DFT results

CH3CH(CH2)CH3 transfer from adsorbed Al(CH3CH(CH2)CH3) to the Al-terminated NiAl(100) surface leaving an adsorbed Al atom | RPBE//rev-vdW-DF2 (remark: this method puts whole depositions too far uphill) | ΔEr (each adsorbed species calculated separately): 0.06 eV
bare Pt(111) surface, reaction ZnEt2 → ZnEt* + Et* (dissociative adsorption), 1.07 nm² supercell | r2SCAN+rVV10 (remark: not checked against measurements; its electronic state is in doubt) | E_rxn (product vs. separated reactants): -3.28 eV | reaction energy at the most stable site found, from separated reactants to product: -3.34 eV